{"compound": "Mn2Bi3", "system": "(0001) slab, about 9 Å thick, with Re for the outermost Mn", "method": "r²SCAN", "remark": "doubtful", "average DOS within approximately ±0.2 eV of the Fermi level [states/eV per atom]": 0.722, "DOS spin polarization near E_F [%]": -1.06, "largest single-site spin moment (m_max) [μ_B]": 3.577}
{"compound": "EuMgAl3", "space_group": "F222", "method": "PET-OMat-S (machine-learned potential)", "volume per atom [Å^3/atom]": 23}
{"compound": "K3H2F", "space_group": "I4/mmm", "method": "HSE", "theoretical widest gap in the density of states around E_F [eV]": 5.088, "theoretical occupied-unoccupied gap [eV]": 5.088}
{"compound": "Ag2HgSeI2", "space_group": "Cmc21", "method": "PET-OMat-S (machine-learned potential)", "bulk elastic modulus [GPa]": 17}
{"compound": "Bi2O3", "space_group": "Pbcn", "system": "(010) surface, 7.8 Å film", "method": "HSE", "theoretical E_g [eV]": 3.7, "measured": "bulk Bi2O3 (β): band gap 2.75 eV (powder, particles about 150 nm)"}
{"compound": "(100) InAsO4 surface", "space_group": "I41/amd", "system": "10.3 Å film", "method": "HSEsol", "E_vac − E_CBM [eV]": 5.5}
{"compound": "MoPtNi2", "space_group": "I-4m2", "method": "EAM (force field)", "volume per atom [Å^3/atom]": 13}
{"compound": "B7P4AsSb2", "space_group": "Cm", "system": "neutral B vacancy (V_B) (site 3 of 7), 42-atom cell, from the pure elements", "method": "r²SCAN", "E_f [eV]": 2.3}
{"compound": "CoPdAs6", "space_group": "C2/m", "method": "OFR2", "remark": "doubtful", "average DOS within approximately ±0.4 eV of the Fermi level [states/eV per atom]": 0.401}
{"compound": "PtPd3In4", "space_group": "R-3m", "system": "neutral Pt vacancy, 32-atom cell", "method": "HSE", "average DOS within approximately ±0.4 eV of the Fermi level [states/eV per atom]": 0.305}
{"compound": "Y7Pd2S2", "space_group": "Imm2", "system": "(010) surface, 7.4 Å film", "method": "r²SCAN", "work function φ [eV]": 3.5}
{"compound": "Ni8P", "space_group": "I4/mmm", "system": "Co substituting for Ni (next to 11 Ni and 1 P), 1 in 24", "method": "GGA-PBEsol", "energy of substitution [eV]": 0.1}
{"compound": "K2TiF5", "space_group": "Immm", "system": "(100) surface, 6.0 Å film", "method": "r²SCAN", "largest single-site spin moment (m_max) [μ_B]": 0.815}
{"compound": "(110) Fe3Pt2Ni5 surface", "space_group": "P4/mmm", "system": "7.3 Å film", "method": "r²SCAN", "work function φ [eV]": 4.8}
{"compound": "MnPdAl2", "space_group": "P4/mmm", "method": "DFT-LDA", "magnetic moment per atom [μB per atom]": 0.5}
{"compound": "PtNi3", "space_group": "I4/mmm", "method": "r²SCAN", "volume per atom [Å^3/atom]": 12}